Simulation summary

ZnInGaP₄H₄ [P4̄2₁m] by HSE06 (remark: or more) -> HSE06 hole effective mass along the heaviest direction 50 m₀